Simulation summary

SnWO5 (Cm), +0.75% biaxial strain in the (001) plane by PET-MAD-S 1.6 (machine-learned potential) → volume per atom 13 Å3/atom
trigonal ordered Ga0.5Al0.5N (P3m1), +1% isotropic strain within the (0001) plane by PBEsol → volume per atom 11 Å3/atom
orthorhombic GeSi2O6 (C222) by PET-OMat-S (machine-learned potential) → volume per atom 15 Å3/atom
trigonal Pb3SiSe (P3m1) by r2SCAN → volume per atom 31 Å3/atom
tetragonal SnPbK2I6 (P4/mmm) by PBE → volume per atom 51 Å3/atom
D022 titanium trialuminide, under uniaxial strain of -2.4% in the [110] direction by LDA → volume per atom 15 Å3/atom
trigonal ordered CdS0.5Te0.5 (P3m1), -0.75% isotropic strain within the (0001) plane by SCAN → volume per atom 30 Å3/atom
Ge3SiO8 (Cmmm) by PBE → volume per atom 9 Å3/atom